Calculated properties

Fe$_6$GaGe in P4/mmm, #123, biaxially strained by +1.5% in the (001) plane / SevenNet-0 (machine-learned potential) / energy relative to the unstrained cell: 2.381 meV/atom / mean in-plane stress, positive in tension: 2.064 GPa
Hf2PtS2Se4 in Cm, +1% uniaxial strain along [001] / r2SCAN+D3(BJ) / energy relative to the unstrained cell: 0.107 meV/atom / uniaxial stress, positive in tension: 0.203 GPa
In5C3N in P63mc, +1.5% biaxial strain in the (10-10) plane / vdW-DF2 / energy relative to the unstrained cell: 2.742 meV/atom / mean in-plane stress, positive in tension: 1.619 GPa
CrRu$_2$ in C2/m, #12, biaxially strained by +2.4% in the (001) plane / PET-OMat-S (machine-learned potential) / energy relative to the unstrained cell: 20.63 meV/atom / mean in-plane stress, positive in tension: 10.04 GPa
trirutile-type MgBi$_2$O$_6$, biaxially strained by +2% in the (001) plane / r2SCAN meta-GGA / energy relative to the unstrained cell: 6.261 meV/atom / mean in-plane stress, positive in tension: 4.156 GPa
LaNi$_2$Ge in Cmcm, #63, biaxially strained by +1.6% in the (001) plane / CHGNet 0.3.0 (machine-learned potential) / energy relative to the unstrained cell: 2.037 meV/atom / mean in-plane stress, positive in tension: 1.132 GPa
Li$_{14}$Mn$_2$O$_9$ in P-3, #147, biaxially strained by +3% in the (0001) plane / rigid-ion Morse (force field) / energy relative to the unstrained cell: 7.338 meV/atom / mean in-plane stress, positive in tension: 3.900 GPa
Li$_2$MgNi$_3$H$_9$ in P-3m1, #164, biaxially strained by +1.5% in the (0001) plane / PET-OMat-S (machine-learned potential) / energy relative to the unstrained cell: 1.699 meV/atom / mean in-plane stress, positive in tension: 2.619 GPa
Mo$_4$AlGeC$_2$ in P-6m2, #187, biaxially strained by -1.2% in the (10-10) plane / PET-OMat-S (machine-learned potential) / energy relative to the unstrained cell: 3.926 meV/atom / mean in-plane stress, positive in tension: -3.951 GPa
Cs2HfBr5I in I4mm, +2% biaxial strain in the (110) plane / MACE-MPA-0+D3(BJ) (machine-learned potential) / energy relative to the unstrained cell: 2.072 meV/atom / mean in-plane stress, positive in tension: 0.395 GPa
ordered In$_{0.6}$Ga$_{0.4}$As$_{0.6}$Sb$_{0.4}$ in Imm2, #44, -1.5% uniaxial strain parallel to [010] / MACE-MPA-0 (machine-learned potential) / energy relative to the unstrained cell: 1.239 meV/atom / uniaxial stress, positive in tension: -0.888 GPa
Au$_4$Zn$_2$Al in I4/mmm, #139, biaxially strained by +1.6% in the (001) plane / r2SCAN meta-GGA (remark: doubtful) / energy relative to the unstrained cell: 1.576 meV/atom
hexagonal Ge$_2$Sb$_2$Te$_5$, under +3% shear between [1-100] and [0001] / rev-vdW-DF2 / energy relative to the unstrained cell: 2.556 meV/atom / shear stress: 0.772 GPa
TiFe4In in F-43m, +1.6% biaxial strain in the (111) plane / MACE-MPA-0 (machine-learned potential) / energy relative to the unstrained cell: 5.821 meV/atom / mean in-plane stress, positive in tension: 4.207 GPa
Sc$_5$Ge$_3$ in P6$_3$/mcm, #193, uniaxial [1-100] strain of +2.4%, laterally clamped / PET-OMAD-S (machine-learned potential) / energy relative to the unstrained cell: 6.301 meV/atom / uniaxial stress, positive in tension: 4.203 GPa
Hf$_2$Ti$_2$MoIr$_3$ in I-4m2, #119, biaxially strained by -0.5% in the (001) plane / PET-MAD-S 1.6 (machine-learned potential) / energy relative to the unstrained cell: 0.751 meV/atom / mean in-plane stress, positive in tension: -1.467 GPa